Simulation summary

Crystal; System; Method; Remark; E_B(In 3d) − ⟨E_B(In 3d, defect-free film)⟩ [eV]
am-InGaZnO4; "In atom (with a share of the trapped electrons; neighbours O at 2.11, 2.12, 2.19 and 2.36 Å; nearest metal In at 3.07 Å; 1.75 Å from the defect) at an O vacancy (charge 0; the missing O was bonded to 3 In and 1 Ga; nearest metals In at 1.8 Å, In at 2.0 Å, In at 2.2 Å, Ga at 2.4 Å and Ga at 3.3 Å)"; r2SCAN ΔSCF; "not checked against measurements; a learned potential made the glass"; -0.25